Task: estimate the HSE06-D3(BJ)//r2SCAN+rVV10 with a ωB97M-V cluster correction result for the reaction F* + H* → HF(g) (recombinative desorption) at the two atoms of one dimer (Ge-F and Ge-H) on otherwise Cl-covered Ge(001)-2×1 (2.56 nm² cell) (remark: r2SCAN+rVV10 missed its lab check on barriers).
Answer: activation barrier 1.90 eV and reverse barrier (from the adsorbed products) 0.93 eV

Q: What does rev-vdW-DF2//r2SCAN+rVV10 give for the etch step (*O)2SiF2 + Cl2(g) → (*O)SiClF2 + *OCl (Cl2 breaking the Si-O back bond; once the site has reacted with 1 HF) on amorphous SiO2 with a surface OH concentration of 4.1 × 10¹⁴ cm⁻² (reacting Si: initial d(Si-F) = 1.57, 1.58 Å, d(Si-O) = 1.60, 1.61 Å, 1.60 Å bond broken, 1.45 nm² supercell) (remark: r2SCAN+rVV10 missed its lab check on barriers; a higher saddle may lie on the way; a lower path may exist; a spin crossing wasn't calculated; one patch of a glass that a learned potential made; one site of one small amorphous model; the surface is metastable, as it has a lower form)?
A: The activation barrier (from the adsorbed state) is 3.08 eV, the transition-state energy (relative to the separated reactants) is 2.62 eV, the reverse barrier is 1.52 eV and the overall barrier (largest rise from any state to a later one) is 3.08 eV.